First-principles data

crystal; space group; system; functional; remark; result
rhombohedral Ag2CdCl6Ge; R3, no. 146; fixed Ag2PbGeCl6 cell; B3PW91; -; calculated energy band gap 4.06 eV
tetragonal GaIn2Zr3; P4/mmm, no. 123; -; PBEsol; without LO-TO splitting; highest phonon wavenumber at q = 0 (without LO–TO splitting) 217 cm⁻¹
tetragonal CFe2; I4/mcm, no. 140; fixed Fe2B cell; r²SCAN; without LO-TO splitting; highest phonon wavenumber at q = 0 (without LO–TO splitting) 450 cm⁻¹
monoclinic Pb5SrTe6; C2/m, no. 12; fixed SrCa5Te6 cell; HSE06; -; calculated energy band gap 1.45 eV